Simulation summary

- SiO2 on Si(110), Si atom (bonded to 3 O at 1.60 to 1.62 Å and 1 Si at 2.34 Å; bonded to the added O; 1.4 Å into the amorphous SiO2 from the interface) at a Si dangling bond (backed by two O and one Si) with added O (charge -1; 1.8 Å into the amorphous SiO2 from the interface) in a stack: r2SCAN ΔSCF on HSE06 geometries (remark: atoms' shifts narrowly missed their lab check; one small model of the interface; the frozen core made Si's shifts 12% too large in test molecules) Si 2p core-level shift relative to the same atom in the defect-free structure 0.33 eV